Task: estimate the r2SCAN result for B substituting for Si at the Σ9 (221)[1-10] symmetric tilt grain boundary in diamond-cubic Si (substituting for Si 0.7 Å from the boundary plane, charge state 0, 1 solute per 1.33 nm²) (remark: not checked against measurements; its zero is rough, as the thin grains aren't like the bulk; a carrier is delocalized, so it depends on the cell's size).
Answer: segregation energy from substitutional solution in bulk silicon (negative when the solute is bound) 0.05 eV